Task: estimate the SevenNet-0 (machine-learned potential) result for Ba3As2P4N8O6 in P-1.
Answer: bulk modulus 69 GPa